Calculated properties

AgMgInF₆ [P4₂nm], fluorine vacancy, Wyckoff position 4c at (0.17, 0.17, 0.5), growth conditions giving the defect its lowest formation energy
functional: r²SCAN with HSE06 band edges
remark: further charges may be stable
defect formation energy at mid-gap: 1.92 eV